| crystal | space group | theory | computed band gap [eV] |
|---|---|---|---|
| orthorhombic Al4GaP5 | Cmc21 | HSE06 with spin-orbit coupling | 2.51 |
| trigonal YBaHO2 | P3221 | DD-r2SCANH with spin-orbit coupling | 6.21 |